Calculated properties

Calculations on phosphorus substituting for carbon with added hydrogen close to the interface of SiO$_{2}$ with the (0001) and (000-1) faces of 4H-SiC (4H-SiC(0001) Si-face/SiO$_{2}$, interface no. 1, 3.8 Å on the semiconductor side) with HISS (remark: one site in one model; the passivant doesn't stay bonded at the defect; the same calculation in HSE06 missed its lab check) yield a thermodynamic charge-state transition energy (+2/0) measured from the valence band top of 4H-SiC of 1.69 eV.